Simulation summary

- Au₂Zn₃Ga [Pmc2₁, orthorhombic]: r2SCAN hyperbolic window width 0.00 eV, mean imaginary part of the interband dielectric function from 800 to 2500 nm 80
- MoPd₃ [Pmmn, orthorhombic]: r2SCAN L* (CIELAB colour) 85, redness (a*) -1, b* coordinate in CIELAB colour space -1, chroma (C*_ab) 2
- ordered Hf₀.₁₂₅Zr₀.₈₇₅ [Immm, orthorhombic]: r2SCAN ε″ (interband, 3 eV) 17, ε″ (interband, 5 eV) 7.2
- La₂Mg₂Ru [I4/mmm, tetragonal]: r2SCAN theoretical band gap E_g 0.0 eV
- LiTiCoGe [F4̄3m, cubic]: r2SCAN shifted to the HSE06 gap linear absorption coefficient (direct transitions, 589 nm) 0.00 per μm, ideal solar cell efficiency η (thickness L = 0.5 μm, direct absorption) 11.6 %
- Ti₅GaSb₃ [P6₃/mcm, hexagonal]: r2SCAN volume-normalized absorption cross section of a small nanosphere in water (400–700 nm) 16 μm²/μm³, volume-normalized absorption cross section of a small nanosphere in water (700–1350 nm) 5.5 μm²/μm³
- NaRu2O4 [Pnma]: r2SCAN Drude plasma frequency 1.37 eV, v_F,rms 1.68 ×10⁵ m/s, product of electrical resistivity ρ and carrier mean free path λ 47.6 ×10⁻¹⁶ Ω m², minimum unscreened plasma frequency 0.34 eV, maximum Drude plasma frequency 2.31 eV, resistivity scaling figure of merit ρλ for the best axis 16.8 ×10⁻¹⁶ Ω m²
- Ta₂NbFe₃ [P4/mmm, tetragonal]: r2SCAN Drude plasma frequency 5.09 eV, v_F,rms 4.60 ×10⁵ m/s, product of electrical resistivity ρ and carrier mean free path λ 9.33 ×10⁻¹⁶ Ω m², minimum unscreened plasma frequency 4.78 eV, maximum Drude plasma frequency 5.24 eV, resistivity scaling figure of merit ρλ for the best axis 8.73 ×10⁻¹⁶ Ω m²
- Sc₃RuIn [Fmmm, orthorhombic], 99Ru Mössbauer parameters: r2SCAN Ru Mössbauer isomer shift with respect to ruthenium metal 0.21 mm/s, electric quadrupole interaction parameter eQV_zz for ruthenium -1.00 mm/s, V_zz at the Ru nucleus -12.9 ×10²¹ V/m², EFG asymmetry (Ru) 0.35
- Rb₂SnF₆ [P3̄m1, trigonal]: r2SCAN E_above_hull 0.0 meV per atom, atomisation energy per atom 4.11 eV per atom, crystal density 4.43 g cm⁻³, DFT+SOC formation energy -2.997 eV per atom
- BaSb2B4O12 [C2/c]: r2SCAN shifted to the HSE06 gap refractive index at 589 nm at 3° to the c axis 1.68, n (E ∥ b, λ = 589 nm) 1.76, refractive index at 589 nm nearly parallel to a* 1.77
- MgRhAgIn [F4̄3m, cubic]: r2SCAN stiffness coefficient c11 130 GPa, stiffness coefficient c12 109 GPa, stiffness coefficient c44 68.9 GPa